Calculated properties

compound, case, method, remark, Ru 3d5/2 binding energy shift relative to the substrate peak [eV]
pristine RuAl(110), "surface Ru atom (bonded to H, 6 Al and 4 Ru; level with the adsorbate-free surface's top heavy atom; one of 2 alike) beside reacted GeH4 (split into GeH2 (on Ru) and 2 × H (on Ru)), coverage = 1.00/nm2", PBEsol ΔSCF on r2SCAN+rVV10 geometries, "its lab check passed, but had no case like this; other products may be lower", -0.03